tetragonal CNNbTi in P4/mmm, Ti_Nb (q = 0) defect, supercell size: 32 atoms, reference: pure elements / PBE / formation energy: -1.0 eV